{"compound": "ScSn3", "space_group": "P63/mmc", "system": "(0001) surface, 5.6 Å film", "method": "PET-OMAD-S (machine-learned potential)", "surface energy [J/m²]": 0.39}